Simulation summary

Q: What does WC give for löllingite-type As2Ru (+1.5% uniaxial strain along [010], other dimensions held)?
A: The calculated smallest valence-to-conduction band gap at the same k-point is 0.746 eV.

Task: estimate the GFN1-xTB (tight binding) result for ordered Si0.125Ge0.875 in P3m1 (-4.5% uniaxial strain along [0001]).
Answer: strain energy Es 17.72 meV per atom and σ (uniaxial, tension positive) -5.054 GPa

Task: estimate the DFT (PBE) result for CMo2P3Ru2 in P3m1 (+1.5% biaxial strain in the (0001) plane).
Answer: density of states N(E) averaged over approximately EF ± 0.2 eV 0.637 states/eV per atom, strain energy Es 6.003 meV per atom and mean in-plane stress σ∥ (positive = tensile) 4.916 GPa

Q: What does DFT (PBE) give for Ti4Cu5Ni in P4/mmm (on the lattice of Ti4Co5Ni)?
A: The spin polarisation in the vicinity of the Fermi level is 5.61 %.

Q: What does HSE06@PBE give for a sheet of BiSbSe2Te?
A: The electron affinity is 4.65 eV.

Q: What does GFN1-xTB (tight binding) give for ordered Ge0.1Si0.9 in I-4m2 (+0.8% uniaxial strain along [100])?
A: The hole effective mass (harmonic mean over directions) is 0.288 mₑ, the strain energy Es is 0.525 meV per atom and the σ (uniaxial, tension positive) is 0.942 GPa.

Task: estimate the DFT (PBEsol) result for AgCl6Cs2Y in Fm-3m (+3% uniaxial strain along [001]).
Answer: CBM effective mass 0.37 mₑ

Q: What does MACE-MPA-0 (machine-learned potential) give for Ag2PbAsI in P3m1 (+1.5% biaxial strain in the (0001) plane)?
A: The strain energy Es is 1.920 meV per atom and the mean in-plane stress σ∥ (positive = tensile) is 0.692 GPa.

Task: estimate the DFT (PBE) result for CSi9 in R3m.
Answer: calculated density 2.381 g/cc, mean nearest-neighbour distance 2.227 Å, cell parameter a 3.730 Å, lattice constant c 45.99 Å and average of the 4 shortest interatomic distances from the C site 2.148 Å

Task: estimate the PBE+D3(BJ) result for ordered W0.5Mo0.5S2 in Pm (-0.5% biaxial strain in the (001) plane).
Answer: largest S–ligand distance in the first coordination shell 2.404 Å and out-of-plane strain normal to (001) 0.260 %

Q: What does PBEsol+D3(BJ) give for AgCdLi2 in F-43m?
A: The K0 is 59 GPa.

Task: estimate the DFT (PBE) result for CrH2 in Fm-3m (remark: not the ground state).
Answer: calculated density 5.182 g/cc, mean nearest-neighbour distance 1.778 Å, cell parameter a 4.106 Å and average of the 8 shortest interatomic distances from the Cr site 1.778 Å

Task: estimate the PBE+D3 result for Li2S in Fm-3m (on the lattice of Li2Se).
Answer: CBM effective mass 0.42 mₑ

Q: What does CHGNet 0.3.0 (machine-learned potential) give for MgZr3 in Pm-3m?
A: The K0 is 76 GPa.

Q: What does DFT (PBEsol) give for HgPbSeTe in R3m (at 0.5 GPa)?
A: The cell volume per atom is 27.4 Å^3/atom.

Task: estimate the DFT (PBE) result for ordered Mg0.25Zn0.75O in I-42m (+1.5% biaxial strain in the (001) plane).
Answer: cell parameter a 4.690 Å, lattice constant c 9.031 Å, calculated density 4.755 g/cc, mean nearest-neighbour distance 1.998 Å, shortest Zn–X distance (X in the first shell) 2.012 Å and largest Zn–ligand distance in the first coordination shell 2.012 Å